DFT results

formula; symmetry; system; theory; remark; result
MgAg2GeSe4; I-4; (110) slab; the study of adsorption in HSE06 (starting from r²SCAN+rVV10's structures); at this coverage; H adsorption energy (HSE06) 0.94 eV
Hf2Y2N3; C2/m; (31-1) slab; the study of adsorption in HSE06 (starting from r²SCAN's structures); -; H adsorption energy (HSE06) -1.103 eV
ZrHfN2; R-3m; (10-14) slab; the study of adsorption in HSE06 (starting from r²SCAN's structures); -; H adsorption energy (HSE06) -0.368 eV
CuHf2As; P21/m; (10-1) slab; the study of adsorption in HSE06 (starting from r²SCAN's structures); -; H adsorption energy (HSE06) -0.57 eV
Ga2NiZr6; P-62m; (11-20) slab; the study of adsorption in HSE06 (starting from r²SCAN's structures); -; "H adsorption energy (HSE06) -1.31 eV; N adsorption energy (HSE06) -3.39 eV; difference in adsorption energies (H minus N) at the HSE06 level 2.08 eV"
Pt8Ca2Si; Amm2; (151) slab; the study of adsorption in HSE06 (starting from r²SCAN's structures); -; "H adsorption energy (HSE06) -0.916 eV; energy of adsorption of CO from the Heyd–Scuseria–Ernzerhof (HSE06) functional -2.45 eV; difference in adsorption energy (H minus CO) at the HSE06 level 1.53 eV"